Simulation summary

[r2SCAN's bands and phonons, by Fröhlich's formula] ZrPbSr₂O₆ (space group No. 14): larger of the electron and hole Fröhlich coupling constants = 4.6
[r2SCAN's bands and phonons, by Fröhlich's formula] BiYSr₂O₆ (space group No. 14): larger of the electron and hole Fröhlich coupling constants = 6.4